Calculated properties

According to r2SCAN meta-GGA, Pt on Al's site in wurtzite AlN (P63mc) (charge -3, Pt relaxed off the site) has a Pt displacement from the ideal lattice site of 0.57 Å.